When an H atom (of a hydroxyl; nearest O at 1.010 and 1.62 Å; its O has Ga at 1.89 Å (which has 4 O), In at 2.16 Å (6 O)) at interstitial H (charge -1; as a hydroxyl; nearest metals Ga at 2.3 Å, Zn at 2.6 Å, In at 2.8 Å, In at 2.8 Å and Zn at 2.9 Å) in low-density non-crystalline InGaZnO4 (mass density 5.53 g/cm³) is calculated with LAK on r2SCAN geometries (remark: such values missed their lab check, which had only other elements; a learned potential made the glass; it may ionize in a larger cell; metals trap two of the electrons, and in HSE06 such forms are almost never as stable as charge +1; includes a lasting rearrangement of the glass), the electric quadrupole coupling constant C_Q of the ²H nucleus is 0.167 MHz and the EFG tensor asymmetry is 0.12.

When the reaction MoO2Br2* → MoOBr2* + O* on Mo(110) precovered with 10.7 NH per nm² (1.12 nm² cell) is calculated with harmonic transition-state theory on optB88-vdW//rev-vdW-DF2 (remark: the same calculation in rev-vdW-DF2 missed its lab check on clean surfaces' barriers; the layer rearranges into a higher form than its reference, and a lower one may exist; no saddle, and the path may rise further; may be too fast, as any rise to the separated fragments isn't counted), the log10(k1/s⁻¹), forward step, T = 200 °C is 6.1, the log10(k1/s⁻¹), forward step, T = 300 °C is 7.3, the log10(k1/s⁻¹), forward step, T = 400 °C is 8.0 and the log₁₀ of the reaction probability per gas-surface collision at 300 °C, without blocking by the layer is 0.0.

When the gas-phase reaction ZnH(iPr) → ZnH + iPr is calculated with PBE0-D3(BJ) (remark: the same calculation in ωB97M-V missed its lab check), the ΔH_diss(298 K) of the bond is 244.3 kJ mol⁻¹ and the reaction entropy change at 298 K, 1 bar is 163 J/(mol K).

We ran vdW-DF2 on Br2 on θ = 0.25 ML O (hcp hollows, 2×2) on Ru(0001) (coverage 0.99 per nm², reacted: split into 2 × Br (on Ru), 1 Br-Br bond opened) (remark: not checked against measurements) and found that its E_ads for reactive adsorption from the gas phase (negative if exothermic) is -3.08 eV.

When a top Hf atom (originally bonded to 5 O) carrying 3 tfac (the surface has 3 H on its O atoms; tfac = trifluoroacetylacetonate) on amorphous HfO2 with an unpassivated surface (periodic surface cell, 1.19 nm² in area) is calculated with r2SCAN+rVV10 (remark: a state may be metastable; crowded by its periodic images; one patch of a glass that a learned potential made), the Bader charge q of the hafnium atom is 2.75 e, the total Bader charge on the ligands is -2.23 e, the Hf atom outward displacement is 2.36 angstrom, the minimum bond length of the Hf atom to the surface is 1.97 angstrom and the number of surface atoms still bonded to the Hf atom is 2.

We ran r2SCAN+rVV10 on H2 on an amorphous SiO2 film surface with [OH] = 4.1 nm⁻² (not dissociated, surface concentration 0.69E14 cm-2) (remark: this method missed its lab check; one small patch, and a learned potential made the glass; the surface is metastable, as it has a lower form) and found that its Ead (negative values indicate attraction to the surface) is -0.11 eV.

When wurtzite Al0.67Sc0.33N with Mg on 6.25% of the cation sites and compensating vacancies on 2.08% of the N sites (stress-free, Al29Sc16Mg3N47 SQS supercell, one configuration) is calculated with r2SCAN+rVV10, the effective coordination number of nitrogen is 3.8 and the average bond length of N is 1.952 angstrom.

When a vacuum-separated ZrO2 (010) slab containing 3 cation layers and constructed from the monoclinic structure (space group P21/c) (zero adsorbate coverage) is calculated with one-shot HSE06 on r2SCAN+rVV10 orbitals and geometries (remark: not checked against measurements; it may have no barrier to the lower form; only metastable; the k-mesh can miss a band edge), the ionisation energy I (mean of top and bottom faces) is 8.47 eV, the Eea averaged over the two sides is 3.11 eV and the calculated band-gap energy (counting any surface states) is 5.36 eV.

When the gas-phase dissociative ionization e⁻ + Ir(CO)(PMe3) → Ir(PMe3)⁺ + CO + 2 e⁻ is calculated with PBE0-D3(BJ)//ωB97X-D3(BJ) (remark: not checked against measurements), the thermochemical threshold Eth(0 K) is 9.05 eV.

When the AbA BaB stacking configuration of the H-WSTe-on-MoSe2 bilayer (S-W-Te, S facing MoSe2) (sites labeled bottom to top, uppercase for anions and lowercase for cations, strained to the same lattice parameter) is calculated with LDA (remark: not checked against measurements), the d_int (distance between the layers' facing atomic planes) is 2.987 angstrom, the dipole potential step (upper vacuum relative to lower vacuum) is 1352.6 mV, the rigid-layer shear (C) mode frequency is 17.1 cm-1 and the LB mode frequency (rigid-layer approximation) is 30.5 cm-1.

We ran transition-state theory on HSE06-D3(BJ)//r2SCAN+rVV10 with a ωB97M-V cluster correction on the etch step (*O)(*Si)(*SiH)SiF + HF(g) → (*Si)(*SiH)SiF2···*OH (HF adding across the Si-O back bond; O inserted in one of its back bonds) on Si(100)(2×1) with two H atoms per dimer (one on each Si) (simulation box with 1.18 nm² in-plane area) (remark: r2SCAN+rVV10 missed its lab check on barriers) and found that its log10 reaction rate (s⁻¹ per free site, from gas, 1 Torr, 25 °C) is -11.4, its log10 reaction rate (s⁻¹ per free site, from gas, 1 Torr, 250 °C) is -5.4, its log10 reaction rate (s⁻¹ per free site, from gas, 1 Torr, 600 °C) is -2.1, its log10(k/s⁻¹) for barrier crossing from the adsorbed state at 25 °C is -7.3, its log10(k/s⁻¹) for barrier crossing from the adsorbed state at 250 °C is 1.0 and its log10(k/s⁻¹) for barrier crossing from the adsorbed state at 600 °C is 5.3.

We ran HSE06-D3(BJ)//r2SCAN+rVV10 with a ωB97M-V cluster correction on the etch step (*Ge)2(*GeH)GeF + HF(g) + H2O(g) → (*Ge)2GeF2 + *GeH2 + H2O(g) (HF breaking the Ge-Ge dimer bond, with H2O as the proton's relay) on Ge(100)(2×1) with two H atoms per dimer (one on each Ge) (simulation box with 1.28 nm² in-plane area) (remark: r2SCAN+rVV10 missed its lab check on barriers) and found that its ΔE‡ relative to the adsorbed reactants is 1.38 eV, its transition state energy ETS referenced to the free reactants is 0.52 eV and its backward barrier from the surface-bound products is 1.49 eV.

We ran r2SCAN+rVV10 on a full inhibitor layer of chlorotrimethylsilane (bound by SiMe3Cl → SiC3H9* + Cl*) on clean TiN(100) surface (1.78 nm² slab cell, inhibitor loading 2.2 molecules/nm²) (remark: its electronic state is in doubt) and found that its work function is 4.51 eV.